formula & symmetry & system & theory & remark & result \\
\hline
TiB2 & P6/mmm & vacancy-mediated gold diffusion, Ti-substitutional, in a pair with V_Ti, rich limits at Δμ_i = 0 or zero vacancy formation energy, whichever is reached first, without other compounds & RPBE on r2SCAN geometries & the same calculation in r2SCAN missed its lab check; may not be converged with the cell's size; an upper bound; diffusion in real samples may be far faster & activation energy of diffusion with equilibrium vacancies (Ti-rich) 9.43 eV; activation energy of diffusion with equilibrium vacancies (B-rich) 6.32 eV \\
RhAl & Pm-3m & Mg migration by the vacancy mechanism, on Al's site, paired with a vacancy of Al, rich limits set by the pure elements or spontaneous vacancies, ignoring other compounds & r²SCAN & this method missed its lab check; diffusion in real samples may be far faster & activation energy of diffusion with equilibrium vacancies (Rh-rich) 2.29 eV; activation energy of diffusion with equilibrium vacancies (Al-rich) 4.07 eV \\
CoSi2 & Fm-3m & vacancy-mediated calcium diffusion, Si-substitutional, in a pair with V_Si, rich limits at Δμ_i = 0 or zero vacancy formation energy, whichever is reached first, without other compounds & PBEsol on r2SCAN geometries & the same calculation in r2SCAN missed its lab check; an upper bound; diffusion in real samples may be far faster & activation energy of diffusion with equilibrium vacancies (Co-rich) 1.86 eV; activation energy of diffusion with equilibrium vacancies (Si-rich) 2.73 eV \\
Mo3Al & Pm-3n & vacancy-mediated silicon diffusion, Si_Mo + V_Mo start, lowest-energy pair with Si on the Al site, rich limits from the elemental phases or spontaneous vacancy formation, competing phases ignored & RPBE on r2SCAN geometries & the same calculation in r2SCAN missed its lab check; an upper bound; diffusion in real samples may be far faster & activation energy of diffusion with equilibrium vacancies (Mo-rich) 4.52 eV; activation energy of diffusion with equilibrium vacancies (Al-rich) 4.21 eV \\
Ti2N & P4_2/mnm & vacancy-mediated hafnium diffusion, Ti-substitutional, in a pair with V_Ti, rich limits at Δμ_i = 0 or zero vacancy formation energy, whichever is reached first, without other compounds & optB86b-vdW on r2SCAN geometries & the same calculation in r2SCAN missed its lab check; diffusion in real samples may be far faster & activation energy of diffusion with equilibrium vacancies (Ti-rich) 6.08 eV; activation energy of diffusion with equilibrium vacancies (N-rich) 3.91 eV \\
RuAl & Pm-3m & vacancy-mediated beryllium diffusion, Al-substitutional, in a pair with V_Al, rich limits at Δμ_i = 0 or zero vacancy formation energy, whichever is reached first, without other compounds & RPBE on r2SCAN geometries & the same calculation in r2SCAN missed its lab check; an upper bound; the vacancy wasn't relaxed in its final electronic state; diffusion in real samples may be far faster & activation energy of diffusion with equilibrium vacancies (Ru-rich) 5.02 eV; activation energy of diffusion with equilibrium vacancies (Al-rich) 6.29 eV \\
Hf & P6_3/mmc & vacancy-mediated germanium diffusion, substituting for Hf, as a complex with a vacant Hf site & optB86b-vdW on r2SCAN geometries & the same calculation in r2SCAN missed its lab check on differences between solutes & activation energy of diffusion with equilibrium vacancies 2.99 eV; activation energy of diffusion at a fixed vacancy concentration 0.67 eV \\
RuTi & Pm-3m & vacancy-mediated calcium diffusion, Ti-substitutional, in a pair with V_Ti, rich limits at Δμ_i = 0 or zero vacancy formation energy, whichever is reached first, without other compounds & PBEsol on r2SCAN geometries & the same calculation in r2SCAN missed its lab check; may not be converged with the cell's size; an upper bound; diffusion in real samples may be far faster & activation energy of diffusion with equilibrium vacancies (Ru-rich) 4.86 eV; activation energy of diffusion with equilibrium vacancies (Ti-rich) 6.37 eV \\
Os & P6_3/mmc & vacancy-mediated magnesium diffusion, substituting for Os, as a complex with a vacant Os site & PBEsol on r2SCAN geometries & the same calculation in r2SCAN missed its lab check on differences between solutes & activation energy of diffusion with equilibrium vacancies 6.33 eV; activation energy of diffusion at a fixed vacancy concentration 2.85 eV \\
MoSi2 & I4/mmm & vacancy-mediated rhenium diffusion, Mo-substitutional, in a pair with V_Mo, rich limits at Δμ_i = 0 or zero vacancy formation energy, whichever is reached first, without other compounds & r²SCAN & this method missed its lab check; may not be converged with the cell's size; a structure wasn't relaxed in its final electronic state; an upper bound; diffusion in real samples may be far faster & activation energy of diffusion with equilibrium vacancies (Mo-rich) 10.36 eV; activation energy of diffusion with equilibrium vacancies (Si-rich) 8.95 eV \\
ScAl & Pm-3m & vacancy-mediated magnesium diffusion, Al-substitutional, in a pair with V_Al, rich limits at Δμ_i = 0 or zero vacancy formation energy, whichever is reached first, without other compounds & PBEsol on r2SCAN geometries & the same calculation in r2SCAN missed its lab check; the whole cell distorts, so it may depend on the cell's size; an upper bound; diffusion in real samples may be far faster & activation energy of diffusion with equilibrium vacancies (Sc-rich) 3.31 eV; activation energy of diffusion with equilibrium vacancies (Al-rich) 4.24 eV \\
ZrSi2 & Cmcm & vacancy-mediated potassium diffusion, on Si's site, paired with a Si vacancy, axes c < a < b, rich limits from the pure elements or spontaneous vacancy formation, competing phases ignored & optB86b-vdW on r2SCAN geometries & the same calculation in r2SCAN missed its lab check; diffusion in real samples may be far faster & activation energy of diffusion with equilibrium vacancies (Zr-rich) 0.74 eV; activation energy of diffusion with equilibrium vacancies (Si-rich) 1.75 eV \\
Ni2Al3 & P-3m1 & vacancy-mediated copper diffusion, Al-substitutional, in a pair with V_Al, rich limits at Δμ_i = 0 or zero vacancy formation energy, whichever is reached first, without other compounds & PBEsol on r2SCAN geometries & the same calculation in r2SCAN missed its lab check; diffusion in real samples may be far faster & activation energy of diffusion with equilibrium vacancies (Ni-rich) 3.13 eV; activation energy of diffusion with equilibrium vacancies (Al-rich) 4.16 eV \\
NiSi2 & Fm-3m & Y migration by the vacancy mechanism, on Ni's site, paired with a vacancy of Ni, rich limits set by the pure elements or spontaneous vacancies, ignoring other compounds & RPBE on r2SCAN geometries & the same calculation in r2SCAN missed its lab check; diffusion in real samples may be far faster & activation energy of diffusion with equilibrium vacancies (Ni-rich) 2.76 eV; activation energy of diffusion with equilibrium vacancies (Si-rich) 1.83 eV \\
Pd2Si & P-62m & vacancy-mediated yttrium diffusion, Pd-substitutional, in a pair with V_Pd, rich limits at Δμ_i = 0 or zero vacancy formation energy, whichever is reached first, without other compounds & optB86b-vdW on r2SCAN geometries & the same calculation in r2SCAN missed its lab check; diffusion in real samples may be far faster & activation energy of diffusion with equilibrium vacancies (Pd-rich) 2.66 eV; activation energy of diffusion with equilibrium vacancies (Si-rich) 1.65 eV \\
AuAl2 & Fm-3m & vacancy-mediated tungsten diffusion, Al-substitutional, in a pair with V_Al, rich limits at Δμ_i = 0 or zero vacancy formation energy, whichever is reached first, without other compounds & optB86b-vdW on r2SCAN geometries & the same calculation in r2SCAN missed its lab check; diffusion in real samples may be far faster & activation energy of diffusion with equilibrium vacancies (Au-rich) 2.32 eV; activation energy of diffusion with equilibrium vacancies (Al-rich) 2.98 eV \\
ZrN & Fm-3m & vacancy-mediated beryllium diffusion, N-substitutional, in a pair with V_N, rich limits at Δμ_i = 0 or zero vacancy formation energy, whichever is reached first, without other compounds & r²SCAN & this method missed its lab check; diffusion in real samples may be far faster & activation energy of diffusion with equilibrium vacancies (Zr-rich) 3.38 eV; activation energy of diffusion with equilibrium vacancies (N-rich) 5.60 eV \\
Mo3Si & Pm-3n & vacancy-mediated beryllium diffusion, Mo-substitutional, in a pair with V_Mo, rich limits at Δμ_i = 0 or zero vacancy formation energy, whichever is reached first, without other compounds & optB86b-vdW on r2SCAN geometries & the same calculation in r2SCAN missed its lab check; an upper bound; diffusion in real samples may be far faster & activation energy of diffusion with equilibrium vacancies (Mo-rich) 3.47 eV; activation energy of diffusion with equilibrium vacancies (Si-rich) 3.06 eV \\
Al & Fm-3m & vacancy-mediated nickel diffusion, substituting for Al, as a complex with a vacant Al site & PBEsol on r2SCAN geometries & the same calculation in r2SCAN missed its lab check on differences between solutes & activation energy of diffusion with equilibrium vacancies 1.62 eV; activation energy of diffusion at a fixed vacancy concentration 0.93 eV \\
RhSi & Pnma & vacancy-mediated zirconium diffusion, substitutional on the Rh site, paired with a Rh vacancy, b < a < c setting, chemical potentials limited by the elemental phases or spontaneous vacancy formation, competing compounds neglected & RPBE on r2SCAN geometries & the same calculation in r2SCAN missed its lab check; may not be converged with the cell's size; an upper bound; diffusion in real samples may be far faster & activation energy of diffusion with equilibrium vacancies (Rh-rich) 4.80 eV; activation energy of diffusion with equilibrium vacancies (Si-rich) 3.22 eV \\
V2N & P-31m & vacancy-mediated germanium diffusion, at a V lattice site with a paired V vacancy, rich limits bounded by the pure elements or by spontaneously forming vacancies, no competing compounds included & PBEsol on r2SCAN geometries & the same calculation in r2SCAN missed its lab check; diffusion in real samples may be far faster & activation energy of diffusion with equilibrium vacancies (V-rich) 5.37 eV; activation energy of diffusion with equilibrium vacancies (N-rich) 3.68 eV \\
NiSi & Pnma & vacancy-mediated rhodium diffusion, substitutional on the Ni site, paired with a Ni vacancy, b < a < c setting, chemical potentials limited by the elemental phases or spontaneous vacancy formation, competing compounds neglected & r²SCAN & this method missed its lab check; diffusion in real samples may be far faster & activation energy of diffusion with equilibrium vacancies (Ni-rich) 4.67 eV; activation energy of diffusion with equilibrium vacancies (Si-rich) 3.72 eV \\
TaC & Fm-3m & vacancy-mediated rhodium diffusion, Ta-substitutional, in a pair with V_Ta, rich limits at Δμ_i = 0 or zero vacancy formation energy, whichever is reached first, without other compounds & RPBE on r2SCAN geometries & the same calculation in r2SCAN missed its lab check; diffusion in real samples may be far faster & activation energy of diffusion with equilibrium vacancies (Ta-rich) 6.59 eV; activation energy of diffusion with equilibrium vacancies (C-rich) 6.17 eV \\
Ru2Al3 & I4/mmm & vacancy-mediated iridium diffusion, Al-substitutional, in a pair with V_Al, rich limits at Δμ_i = 0 or zero vacancy formation energy, whichever is reached first, without other compounds & optB86b-vdW on r2SCAN geometries & the same calculation in r2SCAN missed its lab check; an upper bound; diffusion in real samples may be far faster & activation energy of diffusion with equilibrium vacancies (Ru-rich) 2.43 eV; activation energy of diffusion with equilibrium vacancies (Al-rich) 3.54 eV \\